DFT results

Q³ α-cristobalite SiO$_2$(101) surface (4.9 SiOH nm⁻²), band of the antisymmetric deformation of CH3 bonded to N (the higher in wavenumber of 2 such; one mode per cell) at the reacting site before the step O-Hf(NEtMe)(OH)2* + H2O → O-Hf(OH)3* + HNEtMe (earlier: Hf(NEtMe)4 binds at O-H and loses NEtMe as HNEtMe, then H2O replaces the grafted group's NEtMe with OH, releasing HNEtMe (twice)), 1.6 nm² surface cell | r²SCAN+rVV10 (remark: such values missed their lab check in r2SCAN+rVV10) | harmonic vibrational wavenumber ν̃: 1500 cm⁻¹ | harmonic frequency ω of the deuterated analog (D for H): 1076 cm⁻¹
the gas-phase abstraction IrCl(CO)3 + SiCl3 → Ir(CO)3 + SiCl4 | PBE0-D3(BJ)//ωB97X-D3(BJ) (remark: the same calculation in ωB97M-V missed its lab check on activation energies; strong spin-orbit coupling is left out) | ΔH‡ (298 K, doublet path, vs. separated reactants): -58.5 kJ/mol
SiF$_4$(ads) on Ir(100) | RPBE//rev-vdW-DF2 (remark: the same calculation in rev-vdW-DF2 missed its lab check) | E$_{ads}$ (negative if bound): 0.11 eV | energy of formation from HF(g), SiH$_4$(g) and H$_2$(g): -4.53 eV
the transition state of the gas-phase ligand exchange WO2(CH3)Cl + Al(CH3)3 → WO2(CH3)2 + Al(CH3)2Cl, singlet path | ωB97X-D3(BJ) | unsigned imaginary frequency ν$_i$: 108 cm⁻¹ | length of the additional O-Al bond between the two reactants: 1.81 Å | O–Al Mayer BO (additional inter-reactant bond): 0.79 | Hirshfeld charge of the first reactant fragment: -0.17 e